DFT results

rev-vdW-DF2 gives the Cd(Bi) defect (site 2 of 2) in Bi₂O₂ClBr in P4mm (1/8 substitution) a substitution energy of 2.12 eV. LDA predicts that the Sn(Ge) defect in Mg₂YCu₂Ge₂ in R3̄m (1/8 substitution) (remark: doubtful: it includes the strain energy of another functional's geometry) has a substitution energy of 0.53 eV. PBEsol gives the Al(Si) defect in ZnIn₆SiN₈ in P4̄2m (1/4 substitution) a substitution energy of 0.93 eV. r2SCAN gives V substituting for Nb in ilmenite-type LiNbO3 in R-3 (1 in 8) a substitution energy of 1.31 eV. PBEsol gives the Sn(Mo) defect in MoAl₅ in C2/c (1/6 substitution) a substitution energy of 3.74 eV. PET-OMAD-S (machine-learned potential) gives the Hf(In) defect (site 1 of 2) in indium antimonide-IV in Cmcm (1/12 substitution) a substitution energy of -0.12 eV. LDA gives the N(Se) defect (site 5 of 5) in ZrSSe in P3m1 (1/15 substitution) (remark: doubtful: it includes the strain energy of another functional's geometry) a substitution energy of 0.31 eV. PBEsol predicts that the Mo(Nb) defect in Hf₄NbC₄ in I4/m (1/4 substitution) has a substitution energy of 0.75 eV. PET-MAD-S 1.6 (machine-learned potential) predicts that the S(P) defect (site 2 of 5) in In₄Ga₂P₅As in Cm (1/15 substitution) has a substitution energy of -0.50 eV. HSE06 gives Pb substituting for Ga in AgGaO2 in Pna21 (1 in 8) (remark: doubtful: it includes the strain energy of another functional's geometry) a substitution energy of 3.99 eV. rVV10 gives the Pd(Pt) defect in NbMo₅Pt₂ in P4̄m2 (1/8 substitution) (remark: doubtful: it includes the strain energy of another functional's geometry) a substitution energy of 0.74 eV. PBEsol gives the Se(O) defect (3-fold site) in Bi₁₂SnO₂₀ in I23 (1/20 substitution) a substitution energy of 2.11 eV. HSE06 predicts that the In(Ga) defect (site 2 of 3) in Ca₂Au₃Ga₄Al in C222 (1/12 substitution) has a substitution energy of 0.16 eV. HSE06 gives the Ag(Zn) defect in chalcopyrite zinc germanium phosphide in I4̄2d (1/10 substitution) (remark: doubtful: it includes the strain energy of another functional's geometry) a substitution energy of 2.05 eV. PBEsol predicts that Cd substituting for In in InAl3P4 in R3m (1 in 4) has a substitution energy of 0.86 eV. vdW-DF3-opt1 predicts that the Au(Hg) defect in Na₃HgF₆ in R3 (1/4 substitution) (remark: doubtful: it includes the strain energy of another functional's geometry) has a substitution energy of -0.07 eV. HSE06 gives the Zn(Sn) defect in NaCl-type tin selenide (1/16 substitution) (remark: doubtful: the cells may differ in a second way, such as a distortion that only some of them made, so their differences needn't come from the stated change) a substitution energy of -0.36 eV. r2SCAN+SOC gives Au substituting for Pd (next to 3 Cd and 6 La) in LaPdCd in P31m (1 in 9) (remark: doubtful: it includes the strain energy of another functional's geometry) a substitution energy of -0.10 eV. HSE06 gives W substituting for V in ScAgV2O7 in C2 (1 in 6) a substitution energy of 1.86 eV. HSE06 predicts that the Ge(In) defect (site 3 of 3) in Ca₂In₈Ga in Cmmm (1/24 substitution) has a substitution energy of 0.46 eV. HSE06 gives the Au(Zr) defect (8-fold site) in D88 Zr₅Si₃ (1/20 substitution) a substitution energy of 1.97 eV. PBEsol predicts that Mo substituting for Si in BaSiP2O8 in C2/m (1 in 4) has a substitution energy of 3.69 eV. r2SCAN+SOC gives the P(Sb) defect (next to 4 Al) in In₂Al₃As₃Sb₂ in Imm2 (1/10 substitution) (remark: doubtful: it includes the strain energy of another functional's geometry) a substitution energy of -0.80 eV. r2SCAN predicts that the Ta(V) defect in VMoN₂ in P6̄m2 (1/9 substitution) has a substitution energy of 0.36 eV.